Calculated properties

## α-cristobalite SiO2(101) with 4.9 single silanols per nm², reaction Al-O-H* + Zr(NMe2)4 → Al-O-Zr(NMe2)3* + HNMe2 (next cycle's ligand exchange; following O-H* + AlMe3 → O-AlMe2* + CH4 and then O-AlMe2* + H2O → O-AlMe(OH)* + CH4 and then O-AlMe(OH)* + H2O → O-Al(OH)2* + CH4; the grafted Al is bonded to one O and one OH of the surface), 1.63 nm² cell
r2SCAN+rVV10 results
remark: not checked against measurements; includes a rearrangement of the surface; the starting surface has a lower form
adsorption energy before reaction (negative if bound): -2.27 eV